Within r2SCAN+rVV10, a (100)-oriented surface of AsCoLi (P4/nmm, no. 129) (thickness t = 9.4 Å) is found to have an electronic density of states near the Fermi level (within about 0.2 eV) of 0.640 states/eV per atom.
A (010)-oriented surface of GeSiW (Cmmm, no. 65) (thickness t = 8.0 Å) was studied in DFT-LDA, where its electronic density of states near the Fermi level (within about 0.2 eV) equals 0.461 states/eV per atom.